Simulation summary

We ran r2SCAN meta-GGA on Y2CoNi3Ge4 (P-4m2) and found that its lattice constant a is 4.045 Å, its lattice parameter c is 9.621 Å, its D_calc is 7.420 g/cc, its mean distance to the closest neighbouring atom is 2.503 Å and its average distance from Ge to its 4 nearest neighbors is 2.364 Å.
We ran r2SCAN meta-GGA on a (110) slab of tetragonal MgMoZr₂ (P4/mmm) (slab thickness = 7.2 Å) and found that its surface energy is 1.74 J m-2.
When Ni_Ru in marcasite-type N₂Ru (1/8 substitution) is calculated with r2SCAN+rVV10, the substitutional energy is 0.10 eV.
We ran MACE-MPA-0 (machine-learned potential) on orthorhombic ordered Hf₀.₅Ti₀.₅Rh₃In₂ (Amm2) and found that its bulk elastic modulus is 127 GPa.
When Sc_In in zincblende InSb (F4̄3m) (1/16 substitution) is calculated with HSE06 hybrid DFT, the calculated maximum bandgap in the neighbourhood of the Fermi energy is 0.707 eV and the calculated energy gap between occupied and unoccupied states is 0.707 eV. In the lab, undoped InSb (sphalerite, F-43m) shows a band gap of 0.18 eV (at Γ).
We ran DFT (PBEsol) on a (001) slab of monoclinic MnPd₁₀ (C2/m) (slab thickness = 5.9 Å) and found that its work function is 4.96 eV.
We ran Stillinger-Weber (force field) on triclinic CdHg₂S₆Zn₃ (P1) and found that its cell volume per atom is 22.3 Å3/atom.
We ran SevenNet-l3i5 (machine-learned potential) on CaAgBi (Pnma) and found that its formation enthalpy is -0.55 eV per atom.
We ran HSE06 hybrid DFT on Br_S in orthorhombic SZr₃ (Cmcm) (1/6 substitution) and found that its near-Fermi-level density of states (DOS, window half-width ≈ 0.4 eV) is 0.504 states/eV per atom.
When Cu_Rh in orthorhombic Ca₂PdRhSn₄ (Amm2) (1/4 substitution) is calculated with r2SCAN meta-GGA, the near-Fermi-level density of states (DOS, window half-width ≈ 0.4 eV) is 0.347 states/eV per atom.
We ran AM05 on monoclinic ordered ZnSe₀.₅Te₀.₂₅S₀.₂₅ (Pm) (remark: doubtful: it includes the strain energy of another functional's geometry) and found that its ΔE_mix vs. R3m Zn₂SeTe and R3m Zn₂SeS is 16.31 meV per atom.
When orthorhombic ordered Ba₀.₅Sr₀.₅PtTe (Imm2) is calculated with PET-MAD-S 1.6+D3(BJ) (machine-learned potential), the transverse wave speed cT in a polycrystalline solid is 1.780 km s⁻¹ and the Debye temperature ΘD from the average sound velocity is 196.5 K.
We ran DFT-LDA on monoclinic MoO₈SiY₂ (C2) and found that its calculated maximum bandgap in the neighbourhood of the Fermi energy is 2.141 eV and its calculated energy gap between occupied and unoccupied states is 2.141 eV.
We ran GAM on orthorhombic Hf₄OP₃ (Cmmm) and found that its near-Fermi-level density of states (DOS, window half-width ≈ 0.4 eV) is 0.504 states/eV per atom.
We ran SCAN0 on Si_P in alpha-CuH₄O₄P₂ (25% Si substitution) and found that its calculated energy gap between occupied and unoccupied states is 2.283 eV, its total magnetization of the cell is 1 μ_B and its largest local spin magnetic moment μ_spin is 0.814 μ_B.
When neutral V_S (4-fold site) in orthorhombic HfS₄Sc₂ (Cmmm) (28-atom host supercell) is calculated with HSE06 hybrid DFT, the near-Fermi-level density of states (DOS, window half-width ≈ 0.4 eV) is 0.341 states/eV per atom.
We ran MACE-MPA-0 (machine-learned potential) on monoclinic AgInSn (P2/m) (remark: without LO-TO splitting) and found that its highest phonon wavenumber at q = 0 (without LO–TO splitting) is 120 1/cm.
We ran r2SCAN+D3(BJ)-ATM+SOC on Pt_Ru in CsCl-type RuSi (Pm3̄m) (1/16 substitution) (remark: doubtful) and found that its near-Fermi-level density of states (DOS, window half-width ≈ 0.4 eV) is 0.309 states/eV per atom.
We ran DFT (PBEsol) on TaTi5O12 (C2/m) and found that its near-Fermi-level density of states (DOS, window half-width ≈ 0.4 eV) is 0.454 states/eV per atom.
When tetragonal Co₈Ti (I4/mmm) is calculated with DFT (PBEsol), the softest optical mode frequency at q = 0 (negative if unstable) is 158.2 1/cm.
We ran HISS on Sb_Te (site 2 of 2) in monoclinic ordered PtS₀.₅SeTe₀.₅ (Cm) (16.7% Sb substitution) and found that its near-Fermi-level density of states (DOS, window half-width ≈ 0.4 eV) is 0.081 states/eV per atom.
We ran MACE-MPA-0 (machine-learned potential) on the (110) surface of IrCuO4 (I41md) (6.6 Å film) and found that its surface energy is 0.81 J m-2.
When tetragonal Al₂BiSb (I4̄2d) is calculated with HSE06 hybrid DFT, the calculated minimum direct energy gap is 1.224 eV.
When Cl_Se (site 2 of 2) in orthorhombic Na₂PdSe₂ (Cmc2₁) (5% Cl substitution) is calculated with DFT-LDA, the calculated maximum bandgap in the neighbourhood of the Fermi energy is 0.504 eV and the calculated energy gap between occupied and unoccupied states is 0.000 eV.
We ran r2SCAN meta-GGA on the (11-20) surface of Ca2Au2AsSb (P3m1) (4.5 Å film) and found that its EA is 3.04 eV.
When Sb substituting for P in GaAl3PAs3 (P3m1) (1 in 4) is calculated with r2SCAN+D3(BJ), the substitutional energy is 1.27 eV.
When orthorhombic O₄SeTe (C222₁) is calculated with DFT (PBEsol) (remark: doubtful: the cell and its end members may not have kept one structure), the ΔE_mix vs. P41212 TeO₂ and P41212 SeO₂ is 10.80 meV per atom.
We ran HSE06 hybrid DFT on neutral V_In (6-fold site) in rhombohedral In₄MgSe₈Sn (R3m) (28-atom host supercell) and found that its near-Fermi-level density of states (DOS, window half-width ≈ 0.4 eV) is 0.114 states/eV per atom.
We ran r2SCAN meta-GGA on a (101̄0) slab of hexagonal O₈U₃ (slab thickness = 11.7 Å) and found that its magnetic moment is 0.18 μB/atom.
We ran DFT (PBEsol) on a (010) slab of monoclinic La₄N₂SSe₂ (C2/m) (slab thickness = 4.0 Å) and found that its surface energy is 0.73 J m-2.
When ZrSn3S5Se3 (P3m1) is calculated with LC-ωPBE, the calculated maximum bandgap in the neighbourhood of the Fermi energy is 6.433 eV and the calculated energy gap between occupied and unoccupied states is 6.433 eV.
We ran r2SCAN meta-GGA on Cl_S (5-fold site) in monoclinic Ba₂O₂S₂Si (P2₁/m) (1/8 substitution) and found that its substitutional energy is 0.88 eV.